Simulation summary

We ran G0W0 from r2SCAN (with r2SCAN's spin-orbit coupling added) on Cd₄Te₂SeS (I4̄2m) and found that its calculated lowest direct energy gap at the G0W0 level including spin–orbit interaction is 1.40 eV and its calculated G0W0+SOC direct–fundamental gap difference is 0.00 eV.